Compound	Symmetry	Case	Theory	Remark	Hole eff. mass (directional harmonic avg.) [m0]
carbon dioxide	P4₂/mnm, #136	at 0.5 GPa	rVV10	doubtful	2.890